1. gas-phase reaction In(NMe2)3 → InH(NMe2)2 + MeN=CH2: transition-state theory on ωB97M(2)//PBE0-D3(BJ) (remark: not checked against measurements) log10[k∞(300 °C)/s⁻¹] -1.7, log10[k∞(400 °C)/s⁻¹] 0.7